Calculated properties

Within rSCAN, VPdPt [Pmmm] (superlattice, 1/1 stacking) is found to have a mean density of states in a window of roughly ±0.4 eV centred on E_F of 0.740 states/eV per atom. Within PBEsol, rock-salt VN [Fm-3m] is found to have a mean density of states in a window of roughly ±0.4 eV centred on E_F of 0.828 states/eV per atom. SrPd2Ga [Pmmn] was studied in rMS-RPBEl, where its mean density of states in a window of roughly ±0.4 eV centred on E_F equals 0.341 states/eV per atom. NaLiTiCrSe4 [P2/m] (1 + 1 superlattice) was studied in MN15-L (remark: doubtful), where its mean density of states in a window of roughly ±0.4 eV centred on E_F equals 0.389 states/eV per atom, its spin polarization near the Fermi level equals -36.18 % and its largest atomic spin magnetic moment equals 3.484 μ_B. Ti2CoRhCu2 [C2/m] (superlattice, 2/2 stacking) was studied in r²SCAN, where its mean density of states in a window of roughly ±0.4 eV centred on E_F equals 0.443 states/eV per atom. Mn2Rh2Co2AlGa [P-4m2] (2 + 2 superlattice) was studied in PBEsol, where its mean density of states in a window of roughly ±0.4 eV centred on E_F equals 0.619 states/eV per atom, its spin polarization near the Fermi level equals 68.95 %, its largest atomic spin magnetic moment equals 3.033 μ_B, its magneto-crystalline anisotropy energy per atom (positive values indicate an easy axis) equals 0.001 meV atom⁻¹, its MAE per unit volume (positive for easy-axis anisotropy) equals 0.017 MJ/m³ and its μ_orb of the most magnetic element equals 0.027 μ_B. WRh [Pmma] was studied in r²SCAN, where its mean density of states in a window of roughly ±0.4 eV centred on E_F equals 0.718 states/eV per atom. Within M06-SX, MoWSiGe3 [Amm2] (superlattice, 1/1 stacking) is found to have a mean density of states in a window of roughly ±0.4 eV centred on E_F of 0.077 states/eV per atom. Within mBEEF, Y4Zn2MgAl [P4/mmm] (superlattice, 1/1 stacking) is found to have a mean density of states in a window of roughly ±0.4 eV centred on E_F of 0.687 states/eV per atom. Within LAK, Nb2Ir3Ru3 [P-6m2] (superlattice, 1/1 stacking) is found to have a mean density of states in a window of roughly ±0.4 eV centred on E_F of 0.924 states/eV per atom. Within PBEsol, Co4Mn2GaSi [P4/mmm] (superlattice, 1/1 stacking) is found to have a mean density of states in a window of roughly ±0.4 eV centred on E_F of 0.459 states/eV per atom, a spin polarization near the Fermi level of 70.84 % and a largest atomic spin magnetic moment of 2.934 μ_B. Within MN12-SX, PdNiSi [P4/nmm] is found to have a mean density of states in a window of roughly ±0.4 eV centred on E_F of 0.113 states/eV per atom.